NbMo in Cmmm, no. 65; DFT-r2SCAN; shear modulus μ 71.7 GPa; Young's modulus (Y) 194 GPa; Poisson's ratio ν 0.36; calculated density 9.41 g/cm3; hydrostatic bulk modulus 224 GPa; elastic anisotropy index Aᵁ 1.2
ErAgS2 in I41md, no. 109; DFT-r2SCAN; electron occupation of the 4d subshell per silver atom 9.9; mean energy of the filled silver 4d states measured from the valence band edge -3.67 eV; electron occupation of the 5d subshell per erbium atom 1.8; electron occupation of the 3p subshell per sulfur atom 4.8; mean energy of the filled sulfur 3p states measured from the valence band edge -3.42 eV
Sc5Al3C4 in P4/mbm, no. 127; DFT-r2SCAN; lightness in the CIE L*a*b* color space 72; a* value -2; CIELAB b* 0.00; chroma C* 2
Pd5Cu in C2/m, no. 12; DFT-r2SCAN; magnetic transition temperature from mean-field theory (MFT) 240 K; T_CW 239 K; magnon bandwidth W 612 meV
PdAgGa3 in C2/m, no. 12; DFT-r2SCAN; ΔE_f -0.18 eV atom⁻¹
Li4Y3SbSe8 in R-3m; r2SCAN shifted to the HSE06 gap; calculated E_onset − E_g 0.70 eV; absorption threshold for vertical transitions at α = 10 μm⁻¹ 2.94 eV; direct contribution to the absorption coefficient at 589 nm 0.00 per μm; ideal solar cell efficiency for a 0.5 μm thick absorber with direct absorption only 5.0 %
Hf3Zr3GeSb2 in P-62m, no. 189; DFT-r2SCAN; main component V_zz of the EFG tensor at Hf 4.00 ×10²¹ V/m²; (V_xx − V_yy)/V_zz at the Hf site 0.04; absolute value of eQV_zz/h at the hafnium nucleus 326 MHz; highest-frequency Hf NQR line 69.9 MHz; main component V_zz of the EFG tensor at Zr -5.75 ×10²¹ V/m²; (V_xx − V_yy)/V_zz at the Zr site 0.79
LiHoP4O12 in C2/c, no. 15; DFT-r2SCAN; shear modulus μ 38.9 GPa; Young's modulus (Y) 96.4 GPa; Poisson's ratio ν 0.24; calculated density 3.70 g/cm3; hydrostatic bulk modulus 60.2 GPa; elastic anisotropy index Aᵁ 0.62
LiSrLuS3 in C2/m; DFT-r2SCAN; electron effective mass along b 0.28 m_0; m_e* along c 0.39 m_0; electron effective mass perpendicular to the bc plane 0.91 m_0
Sr4LaSe5 in I4/mmm, no. 139; r2SCAN+rVV10; average Bader volume of Sr 19.3 Å^3; average Bader volume of La 24.3 Å^3; average Bader volume of Se 39.2 Å^3
LaAu3Te3 in R-3, no. 148; r2SCAN+rVV10; calculated density 9.19 g/cm3
Cs2ReBr6 in Fm-3m, no. 225; r2SCAN+rVV10; electron occupation of the 5p subshell per cesium atom 6.0; mean energy of the filled cesium 5p states measured from the valence band edge -7.10 eV; electron occupation of the 5d subshell per rhenium atom 5.1; mean energy of the filled rhenium 5d states measured from the valence band edge -2.77 eV; electron occupation of the 4p subshell per bromine atom 5.4; mean energy of the filled bromine 4p states measured from the valence band edge -2.16 eV